Simulation summary

Q: What does GGA-PBEsol give for gamma-MgH2 (Pbcn)?
A: The relative energy (rutile phase = 0) is -2.08 meV/atom.